Simulation summary

Ga3AlN3P in Cm, Zn substituting for Ga (site 3 of 3), 5.56% Zn; HSE06; calculated widest band gap in the vicinity of the Fermi level: 0.366 eV; calculated electronic gap between occupied and empty levels: 0.000 eV
GaScO3 in C2/m, (001) surface, 11.7 Å film; r²SCAN; valence band maximum below the vacuum level: 6.87 eV
antifluorite Rh2As, P atom occupying an As lattice site (PAs), sublattice concentration 1/8; r²SCAN; N(E) within ~0.4 eV of EF: 0.365 states/eV per atom
BAlSb2 in R3m, (11-20) surface, 6.1 Å film; r²SCAN; electron work function: 4.10 eV
AgH in P3m1, trigonal, neutral missing Ag atom (VAg), 36-atom supercell, H-rich conditions; PBE+D4 (remark: doubtful: it includes the strain energy of another functional's geometry); formation energy E_f: 1.24 eV
TiIrSi2 in P21/m, (100) surface, 9.2 Å film; PBEsol; calculated VBM–CBM gap: 0.00 eV
hexagonal close-packed Y (11-20), film 7.2 angstroms in thickness; r²SCAN; N(E) within ~0.2 eV of EF: 1.784 states/eV per atom
GaAl2P3 in P3m1, (11-20) surface, 9.7 Å film; revPBE; valence band maximum below the vacuum level: 5.44 eV
HfZrTi2W8 in P3m1, neutral W-on-Ti antisite (next to 3 Ti, 12 W and 1 Zr), 36-atom cell; PBE; mean radial displacement of the defect's first coordination shell (positive outward): -0.005 angstrom; maximum displacement of a host atom from its unrelaxed position: 0.011 angstrom
KYF4, (11-20) film, about 8 Å thick (on the ordered crystal's own axes), with Rb for the outermost K; HSE06@PBE; valence band maximum below the vacuum level: 9.32 eV
TaP4 (001) in C2/c, monoclinic, film 11.1 angstroms in thickness; PBEsol; nearest-neighbor distance averaged over all atoms: 2.246 angstrom; slab thickness between the outermost nuclei: 9.335 angstrom; minimum nearest-neighbour distance: 2.193 angstrom
ordered Mg0.75Zn0.25O in Pm-3m, cubic, neutral missing O atom (VO) (next to 6 Mg), 32-atom supercell; HSE06@PBE; calculated widest band gap in the vicinity of the Fermi level: 2.363 eV; calculated electronic gap between occupied and empty levels: 2.363 eV
TaAl12, slab cut parallel to the (001) plane, approx. thickness 8 Å, Ag instead of the outermost Al; PBE; nearest-neighbor distance averaged over all atoms: 2.699 angstrom; thickness t measured between outermost atomic centres: 6.609 angstrom; minimum distance d_min from a substitution site to any atom in the rest of the slab: 2.651 angstrom
CoNiAl2 (110) in P4/mmm, tetragonal, film 4.0 angstroms in thickness; r²SCAN; nearest-neighbor distance averaged over all atoms: 2.449 angstrom; slab thickness between the outermost nuclei: 2.121 angstrom; minimum nearest-neighbour distance: 2.447 angstrom
chalcopyrite CuGaSe2 (110) in I-42d, tetragonal, film 8.0 angstroms in thickness; PBE; valence band maximum below the vacuum level: 5.15 eV
LuGaO3 in P63cm, Ti substituting for Lu (site 1 of 2), 1 in 6; HSE06; calculated widest band gap in the vicinity of the Fermi level: 4.304 eV; calculated electronic gap between occupied and empty levels: 0.000 eV; net spin magnetic moment per cell: 1 μ_B; maximum local spin moment: 0.737 μ_B